| compound | space group | case | functional | remark | result |
|---|---|---|---|---|---|
| MoSSe | P3m1 | sheet, 3 layers | r2SCAN+D3(BJ) | - | average nearest-neighbor distance 2.445 Å; vertical distance between the top and bottom atoms 15.93 Å; avg. interlayer spacing 6.359 Å |
| BiSb3Se6 | No. 8 | two-dimensional structure, 2 layers thick | r2SCAN+D3(BJ) | - | average nearest-neighbor distance 2.792 Å; vertical distance between the top and bottom atoms 16.66 Å; avg. interlayer spacing 9.735 Å |
| TiVSi2(010) slab | No. 65 | 8.4 Å slab | DFT (PBEsol) | - | average nearest-neighbor distance 2.511 Å; separation of the film's two opposite outermost atomic planes 6.472 Å; shortest nearest-neighbor distance 2.487 Å |
| Al4RuOs(100) slab | No. 12 | 4.2 Å slab | DFT (PBEsol) | - | average nearest-neighbor distance 2.586 Å; separation of the film's two opposite outermost atomic planes 2.652 Å; shortest nearest-neighbor distance 2.585 Å |
| thenardite (Na2SO4) | Fddd | (001) surface, 15.4 Å film | DFT (PBEsol) | - | average nearest-neighbor distance 1.729 Å; separation of the film's two opposite outermost atomic planes 14.04 Å; shortest nearest-neighbor distance 1.484 Å |
| austenite (Fe) | - | (001)-oriented surface, 3.5 Å slab | DFT (PBE) | not the ground state | average nearest-neighbor distance 2.471 Å; separation of the film's two opposite outermost atomic planes 1.891 Å; shortest nearest-neighbor distance 2.471 Å |
| NiSi2(11-20) slab | No. 164 | 4.3 Å slab | DFT (PBEsol) | - | average nearest-neighbor distance 2.265 Å; separation of the film's two opposite outermost atomic planes 2.653 Å; shortest nearest-neighbor distance 2.245 Å |
| δ-WN(11-20) slab | No. 187 | 8.6 Å slab | DFT (PBE) | - | average nearest-neighbor distance 2.139 Å; separation of the film's two opposite outermost atomic planes 7.049 Å; shortest nearest-neighbor distance 2.099 Å |
| NbTiO4(100) slab | No. 119 | 7.8 Å slab | DFT (PBEsol) | - | average nearest-neighbor distance 1.878 Å; separation of the film's two opposite outermost atomic planes 6.195 Å; shortest nearest-neighbor distance 1.785 Å |
| hcp Mg(0001) slab | No. 194 | 10.3 Å slab | DFT (PBEsol) | - | average nearest-neighbor distance 3.179 Å; separation of the film's two opposite outermost atomic planes 7.845 Å; shortest nearest-neighbor distance 3.179 Å |
| GaIn2Se3 | No. 8 | two-dimensional structure, number of layers: 1 | PBE+D3(BJ) | - | average nearest-neighbor distance 2.571 Å; vertical distance between the top and bottom atoms 5.566 Å; unit-cell parameter a 3.942 Å; b 20.50 Å |
| Al4CuRu(100) slab | No. 97 | 8.9 Å slab | DFT (r2SCAN) | - | average nearest-neighbor distance 2.507 Å; separation of the film's two opposite outermost atomic planes 7.226 Å; shortest nearest-neighbor distance 2.473 Å |
| TiHfO4(110) slab | No. 109 | 9.4 Å slab | DFT (PBEsol) | - | average nearest-neighbor distance 1.893 Å; separation of the film's two opposite outermost atomic planes 9.048 Å; shortest nearest-neighbor distance 1.804 Å |
| CrSiTe3 | No. 148 | two-dimensional structure, 2 layers thick | r2SCAN+D3(BJ) | - | average nearest-neighbor distance 2.520 Å; vertical distance between the top and bottom atoms 10.44 Å; avg. interlayer spacing 6.971 Å |
| ZnCd3S2Se2(11-20) slab | No. 160 | 8.2 Å slab | DFT (PBEsol) | - | average nearest-neighbor distance 2.451 Å; separation of the film's two opposite outermost atomic planes 7.036 Å; shortest nearest-neighbor distance 2.255 Å |
| ZnPdTi2(110) slab | No. 99 | 9.0 Å slab | DFT (PBE) | - | average nearest-neighbor distance 2.636 Å; separation of the film's two opposite outermost atomic planes 7.349 Å; shortest nearest-neighbor distance 2.532 Å |
| NbPS(001) slab | No. 71 | 6.0 Å slab | DFT (PBE) | - | average nearest-neighbor distance 2.452 Å; separation of the film's two opposite outermost atomic planes 4.809 Å; shortest nearest-neighbor distance 2.235 Å |
| Mn2AlB2 MAB phase | Cmmm | (100) surface, 7.2 Å film | DFT (PBE) | - | average nearest-neighbor distance 2.010 Å; separation of the film's two opposite outermost atomic planes 5.906 Å; shortest nearest-neighbor distance 1.752 Å |
| PbSiGe2 | P3m1 | (11-20) surface, 8.5 Å film | DFT (PBE) | - | average nearest-neighbor distance 2.521 Å; separation of the film's two opposite outermost atomic planes 7.503 Å; shortest nearest-neighbor distance 2.331 Å |
| rock-salt NaCl(001) slab | No. 225 | 14.0 Å slab | DFT (PBEsol) | - | average nearest-neighbor distance 2.780 Å; separation of the film's two opposite outermost atomic planes 11.30 Å; shortest nearest-neighbor distance 2.753 Å |
| B2 RhSc(110) slab | - | 6.8 Å slab | DFT (r2SCAN) | - | average nearest-neighbor distance 2.722 Å; separation of the film's two opposite outermost atomic planes 4.596 Å; shortest nearest-neighbor distance 2.662 Å |
| FeNi2 | P2/m | (001) surface, 6.0 Å film | DFT (PBEsol) | - | average nearest-neighbor distance 2.438 Å; separation of the film's two opposite outermost atomic planes 4.034 Å; shortest nearest-neighbor distance 2.420 Å |
| LuScO2Br2 | P4mm | sheet, 2 layers | PBE+D3(BJ) | - | average nearest-neighbor distance 2.434 Å; vertical distance between the top and bottom atoms 13.80 Å; avg. interlayer spacing 8.318 Å |
| HfZrN2 | C2/m | (010) surface, 4.8 Å film | DFT (PBE) | - | average nearest-neighbor distance 2.214 Å; separation of the film's two opposite outermost atomic planes 3.092 Å; shortest nearest-neighbor distance 2.191 Å |